First-principles data

BaPdSb2 (#63), r2SCAN-relaxed structure, a < c < b by r2SCAN + spin-orbit coupling + Boltzmann transport with a constant mean free path (remark: the same calculation in r2SCAN missed its lab check; without dispersion, so weakly bound layers or chains may lie too far apart; so anisotropic that a polycrystal's value can lie far from the mean) => effective carrier density derived from the magnitude of the averaged Hall coefficient at 295 K 1.05 ×10²² cm⁻³, μ_Hall/ℓ (T = 295 K, MFP ℓ in nm) 1.99 cm2/V·s
Ta solute at the CSL-matched Mo(110)‖Ru(0001) interface, one impurity atom per 1.05 nm², near-coincidence match of 15:16 surface cells, in-plane rotation 24.7°, misfit accommodated by straining the ruthenium 3% and 0.9% by DFT-r2SCAN (remark: not checked against measurements; an idealized interface, with no sites tried inside the Ru) => surface segregation energy of the solute at the Ru fracture surface relative to a substitutional site in bulk Mo (negative = favorable) 0.87 eV
zinc blende phase of Al0.75Sc0.25N with 4.17% of the cations and 4.17% of the N atoms removed to form compensating vacancies, no applied stress, one SQS realization with cell contents Al34Sc12N46 by HSE06 on r2SCAN+rVV10 geometries (remark: not checked against measurements) => E_VBM − E_VBM(wurtzite), aligned at the anions 0.26 eV, conduction band minimum relative to that of the wurtzite phase, anion-aligned -0.58 eV
amorphous In-Ga-Zn oxide (In:Ga:Zn = 3:2:1), O atom (bonded to 1 In, 1 Ga and 1 Zn; 3.52 Å from the defect) at interstitial H (charge -1; as a hydroxyl; nearest metals Zn at 2.3 Å, In at 2.5 Å, Ga at 2.6 Å, In at 2.8 Å and In at 3.4 Å) by DFT-r2SCAN (remark: such values missed their lab check; a learned potential made the glass; it may ionize in a larger cell; metals trap two of the electrons, and in HSE06 such forms are almost never as stable as charge +1) => ¹⁷O QCC (C_Q) -5.29 MHz, electric-field-gradient (EFG) asymmetry η 0.82
aluminum nitride (AlN), C(N)–H(i) complex, charge 0, Cs symmetry, local vibrational mode: the only one, mainly a stretch of C-H by RPBE at r2SCAN's lattice => harmonic wavenumber 2968 cm-1
gaseous BH(NMe2)⁻, anion of: (dimethylamido)hydridoboron by ωB97M-V//ωB97X-D3(BJ) (remark: the ion is at best metastable) => GS spin multiplicity 1
dissociation of adsorbed Ti(NH3)Br4 into adsorbed Ti(NH3)Br3 and Br on the N/Ti-terminated TiN(100) surface by r2SCAN+rVV10//rev-vdW-DF2 (remark: the same calculation in rev-vdW-DF2 missed its lab check) => forward activation barrier from the adsorbed reactant 0.73 eV
amorphous In-Ga-Zn oxide (In:Ga:Zn = 4:1:1), O atom (bonded to 3 In and 1 Zn; 3.89 Å from the defect) at interstitial H (charge -1; as H on metal; nearest metals In at 1.8 Å, In at 2.0 Å, In at 2.9 Å, In at 3.0 Å and Ga at 3.0 Å) by DFT-r2SCAN (remark: such values missed their lab check; a learned potential made the glass; usually not the lowest form at this charge) => ¹⁷O QCC (C_Q) 1.86 MHz, electric-field-gradient (EFG) asymmetry η 0.37
Al5W (#182) by RPBE + defect scattering theory (remark: not checked against measurements; only the initial slope, as a whole at.% may add far less) => residual resistivity per at.% excess Al in the dilute limit, with Al_W antisite defects 114 μΩ cm
gaseous SiEt2Cl⁻, singlet, anion of: chlorodiethylsilicon by ωB97X-D3(BJ) => energy of zero-point vibrations 3.585 eV
CH3CCH adsorbed on Si-terminated Mo5Si3(110) by rev-vdW-DF2 => nearest surface Si distance from adsorbate C 1.85 Å, nearest surface Mo distance from adsorbate C 2.44 Å, C–H bond distance in the adsorbate 1.10 Å, maximum C-C bond length within the adsorbate 1.50 Å
reaction MoCp(CO)* → Mo(Cp)* + CO* on Mo(110) by RPBE//rev-vdW-DF2 (remark: close to its periodic image, so may depend on the cell's size; the top lies below the separated reactants or products) => forward activation barrier from the adsorbed reactant 0.37 eV
r-TiO2 (rutile phase), (111) film at -3% biaxial strain, space group Cm, the ideal rutile cell's axes a ≤ b by r2SCAN+rVV10 (remark: not checked against measurements; functionals disagree on how polar it is; the cell is polar, so this may be a frozen ferroelectric's response; undoped rutile TiO2 comes out much too soft) => ionic polarization calculated from formal charges 6.8 μC/cm2
amorphous In-Ga-Zn-O (In:Ga:Zn = 1:3:2), O atom (bonded to 2 Ga and 1 Zn; 2.63 Å from the defect) at an O vacancy holding one H (charge -1; as H on metal; the missing O was bonded to 1 In, 1 Ga and 2 Zn; nearest metals Ga at 1.5 Å, Zn at 1.9 Å, Zn at 2.6 Å, In at 2.7 Å and Ga at 3.6 Å) by DFT-r2SCAN (remark: not checked against measurements; a learned potential made the glass; it may ionize in a larger cell; metals trap two of the electrons, and in HSE06 such forms are almost never as stable as charge +1; without the cell's charged background, about 0.2 eV higher per unit of positive charge; with the core hole its sign may differ) => O 1s XPS binding energy shift (initial-state approximation) referenced to the mean of all O sites in the defect-free film -0.35 eV, initial-state O 1s core-level binding energy shift relative to the same atom in the defect-free structure -0.70 eV
Bi_6 cluster on bare TaN(100) with a distorted cubic structure of the substrate, lowest-energy isomer identified, without surface reaction by DFT-PBEsol (remark: the same calculation in r2SCAN+rVV10 missed its lab check; a larger cell may hold a lower, longer shape; a soft, vacancy-free slab, unlike the real crystal) => per-atom dissociation energy of the supported cluster into isolated adatoms 0.33 eV, E_(N−1) + E1 − EN (adsorbed clusters and isolated adatom) 0.47 eV, cohesive energy per atom of the adsorbed cluster, including its bonding to the surface, vs. free atoms (positive = bound) 3.30 eV, splitting energy into 4-atom + 2-atom adsorbed clusters 0.11 eV, splitting energy into 3-atom + 3-atom adsorbed clusters -0.02 eV
Y_Hf + V_O complex at the (010)-plane 180° domain wall in Pca2₁ orthorhombic HfO2, no sign change of the tetragonal X2⁻ mode, polar layers in register, net charge +1, defect at fractional positions (0, 0, 0) and (-0.25, -0.25, 0.25) of the nonpolar parent, O site with CN = 3, wall area 53 Å² per defect, wall migration by the shift-inside path (O stays in its cation tetrahedron) by r2SCAN on r2SCAN+rVV10 geometries (remark: not checked against measurements) => ΔE‡ for motion of the undefected domain wall, same area of wall 0.282 eV
gas-phase dissociative electron attachment e⁻ + Hdmamp → CH3C(CH2)(CH3)OH⁻ + NMe2, parent molecule: 1-dimethylamino-2-methyl-2-propanol by PBE0-D3(BJ)//ωB97X-D3(BJ) (remark: not checked against measurements) => thermochemical threshold at 0 K 2.71 eV
gaseous Ni(iPr-fmd)2, iPr-fmd: N,N'-diisopropylformamidinato by PBE0-D3(BJ) (remark: a ground state's spin is unsure) => shortest Ni-N distance, centre to ligand 1.923 Å, longest Ni-N bond length, centre to ligand 1.927 Å, intrinsic atomic orbital partial charge on the central nickel 0.89 e, net Bader charge on the Ni center 0.97 e
4H-SiC (P63mc), Ca on Si's site, on the quasi-cubic site of Si, net spin 1 μB at charge +1 and 2 μB at charge 0 by DFT-r2SCAN (remark: the spin is unsure; may be a broken-symmetry spin state; such values missed their lab check) => PL band width W(0 K) for electron capture by the +1 state 0.28 eV
gas-phase dissociative electron attachment e⁻ + TiEtCl → TiEt + Cl⁻ by PBE0-D3(BJ)//ωB97X-D3(BJ) (remark: not checked against measurements) => thermochemical threshold at 0 K 1.44 eV
IGZO (InGaZnO4) (#10), point defect Ga(In), ordered-cation model, ground-state structure for each q by DFT-HSE06 (remark: not checked against measurements) => ΔE^f (q = 0, hydrostatic, ΔV/V0 = -1.5%) -113 meV, ΔE^f (q = 0, hydrostatic, ΔV/V0 = +1.5%) 106 meV, change in defect formation energy at -2% biaxial strain in the (001) plane for charge state 0 -343 meV, change in defect formation energy at +2% biaxial strain in the (001) plane for charge state 0 309 meV, formation energy change ΔE_form of the defect in charge state 0 (uniaxial stress ∥ [100], -1% strain) -52 meV, formation energy change ΔE_form of the defect in charge state 0 (uniaxial stress ∥ [100], +1% strain) 50 meV
Li-Al co-doped wurtzite ZnO with 16.7% Li and 16.7% Al on the cation sites, no applied stress, one SQS realization with cell contents Zn32Li8Al8O48 by DFT-PBEsol (remark: the same calculation in r2SCAN+rVV10 missed its lab check) => basal-plane high-frequency permittivity ε∞,11, 3 ∥ c 4.17, ε∞ (E ∥ c) 4.28
amorphous In-Ga-Zn-O (In:Ga:Zn = 2:3:1), Ga atom (neighbours O at 1.95, 1.97, 1.97, 1.98, 2.02 and 2.07 Å; nearest metal Ga at 2.84 Å; 3.64 Å from the defect) at an O vacancy (charge +2; the missing O was bonded to 1 In and 2 Ga; nearest metals In at 2.1 Å, Ga at 2.3 Å, Ga at 2.5 Å, Ga at 2.6 Å and Ga at 3.5 Å) by DFT-r2SCAN (remark: such values missed their lab check; a learned potential made the glass; the sign means little, as η is near 1) => gallium-71 quadrupolar coupling C_Q -6.1 MHz, electric-field-gradient (EFG) asymmetry η 0.89
SrTiO3 perovskite (2 Al_Ti + 1 O vacancy per 8 f.u.), lowest arrangement found, stress-free, space group Amm2, pseudocubic axes a ≤ b ≤ c by r2SCAN+rVV10 (remark: not checked against measurements; its symmetry isn't settled) => a 3.855 Å, b 3.855 Å, cell length c 3.897 Å, formula unit volume Vfu 57.90 Å^3, average cation–anion–cation bond angle between linked octahedra 175.1 deg
O-loss channel forming Sb(OH)2⁻ in DEA to gaseous SbO(OH)2 by B2GP-PLYP-D3(BJ)//ωB97X-D3(BJ) (remark: not checked against measurements) => thermochemical threshold at 0 K 2.15 eV
gaseous FeF, name: iron monofluoride by ωB97M-V//ωB97X-D3(BJ) (remark: not checked against measurements) => anion vertical detachment energy 1.57 eV
single Cu atom on freestanding monolayer 1H-WSe2 with a V_W defect, adsorbed from below by r2SCAN+rVV10 => Bader partial charge of copper 0.49 e, site-projected moment of Cu (Hirshfeld scheme) 0.27 μ_B, total magnetisation 1 μ_B, r_min(Cu–Se) 2.40 Å, r_min(Cu–W) 2.95 Å
Co(0001) (clean surface), surface Co atom (bonded to 9 Co, and to C and Pt of the adsorbate; 0.2 Å above the adsorbate-free surface's top heavy atom; one of 2 alike) beside reacted Pt(MeCp)Me3 (split into C7H10Pt (on Co) and 2 × CH3 (on Co)), 1.19 nm⁻² coverage by RPBE ΔSCF on r2SCAN+rVV10 geometries (remark: its lab check passed, but had no case like this; its calibration, in a metal, may not carry over; other products may be lower; about the mean of a spin-split line) => Fermi-referenced Co 2p3/2 XPS binding energy calibrated to a single measured peak 778.14 eV
dimerized Ge(100)-(2×1) surface saturated with one H atom per dimer atom, Ge2H6 adsorbed, in-plane cell area 1.28 nm² by r2SCAN+rVV10 => change in the surface-normal dipole moment per cell on adsorption, positive if its positive end is on the vacuum side 0.00 e Å, zero-point vibrational energy correction to E_ads 0.02 eV, harmonic adsorption entropy at 250 °C and 1 bar -148 J/(mol K)
isolated neutral Br–Bi atom pair, lowest electronic state found, relative to the separated-atom limit by scalar-relativistic ωB97M-V (remark: not checked against measurements) => E_int at R = 0.8 Å 672.6 eV, E_int at R = 0.9 Å 416.7 eV, E_int at R = 1 Å 263.7 eV
gaseous InH3(PMe3), name: trihydrido(trimethylphosphine)indium by PBE0-D3(BJ)//ωB97X-D3(BJ) (remark: not checked against measurements) => vertical ionization potential 9.01 eV, adiabatic IE to a weakly bound cationic complex of fragments 6.76 eV
BHOC(CF3)(CHC(CF3)(O))(ads) on Ir(111) by rev-vdW-DF2 (remark: some starts fell apart, so it may be short-lived) => nearest surface Ir distance from adsorbate B 2.08 Å, nearest surface Ir distance from adsorbate C 2.15 Å, nearest surface Ir distance from adsorbate O 2.03 Å, B–H bond distance in the adsorbate 1.20 Å, B–O bond distance in the adsorbate 1.37 Å, longest intra-adsorbate O-C bond length 1.39 Å